SOGGA run on Ag2HgSiS3Se [Cm] finished: V/N = 22.0 Å^3/atom